First-principles data

Task: estimate the DFT-PBE result for rhombohedral Al3BAs4 (R3m, #160).
Answer: calculated E_g^dir 0.391 eV

Q: What does DFT-PBE give for rhombohedral ordered Sn0.1Si0.9 (R3m, #160)?
A: The density is 2.834 g/cm³, the mean distance to the closest neighbouring atom is 2.384 Å, the lattice parameter a is 3.942 Å, the unit-cell parameter c is 48.52 Å and the mean bond length between the Sn site and its 4 nearest neighbours is 2.539 Å.

Q: What does DFT-r2SCAN give for hcp Zn (P63/mmc)?
A: The average DOS within approximately ±0.2 eV of the Fermi level is 0.179 states/eV per atom and the average Fermi velocity is 15.42 10⁵ m/s.

Task: estimate the WC result for trigonal ordered Ge0.875Si0.125C (P3m1, #156) (remark: doubtful: it includes the strain energy of another functional's geometry).
Answer: E_f 0.68 eV per atom

Q: What does Stillinger-Weber (force field) give for monoclinic ordered Cd0.2Zn0.8S0.8Te0.1Se0.1 (Pm, #6) (uniaxial strain ∥ [100]: +1.5%)?
A: The strain energy per atom is 1.584 meV atom⁻¹ and the σ (uniaxial, tension positive) is 1.549 GPa.

Task: estimate the DFT-r2SCAN result for trigonal PbZnS2 (P3m1, #156).
Answer: calculated E_g^dir 1.831 eV

Q: What does PET-OMat-S (machine-learned potential) give for WCoNiPdSi8 (R3m)?
A: The polycrystalline shear modulus in the Voigt-Reuss-Hill approximation is 49.93 GPa, the Young's modulus (Voigt–Reuss–Hill average) is 134.7 GPa, the C11 is 205.1 GPa, the C12 is 131.3 GPa, the C13 is 103.9 GPa and the C33 is 250.9 GPa.

Task: estimate the DFT-PBEsol result for a two-dimensional structure of Sn3S4Se2.
Answer: E_vac − E_VBM 6.17 eV